First-principles data

DFT-PBEsol predicts that CoPt3 [Pm-3m, no. 221] ((001)-plane biaxial strain: -3%) (remark: without LO-TO splitting) has a highest Γ-point phonon frequency of 226 cm^-1.

PET-OMat-S+D3(BJ) (machine-learned potential) predicts that In3AlN4 [P-43m] has a direction-averaged lattice contribution to the thermal conductivity at 300 K of 72.63 W/(m·K) and a directionally averaged lattice thermal conductivity at 300 K without isotope scattering of 73.64 W/(m·K).

DFT-HSE06 predicts that Na4OBrI [I4mm, no. 107] has a V/N of 23.4 Å³/atom.

TASK gives Ga2Al3PAs4 [R3m, no. 160] a harmonic mean of the directional hole effective masses of 0.260 m₀.

OFR2 gives Ta3Mn [P4/mmm, no. 123] a V/N of 15.9 Å³/atom.

mBEEF predicts that KCsAl2Si2 [P4mm] has an E_f of -0.11 eV/atom.

DFT-HSE06 predicts that TlInBi2O8 [C2/m, no. 12] has a theoretical band gap Eg of 1.50 eV.

DFT-PBEsol gives HfGeO4 [Pmn21] a density of 8.340 g/cm³, an average nearest-neighbor distance ⟨dNN⟩ of 1.882 Å, a lattice parameter a of 3.283 Å, a lattice parameter b of 5.936 Å, a c-axis length of 6.438 Å and a mean Ge-site bond distance (CN = 9) of 2.467 Å.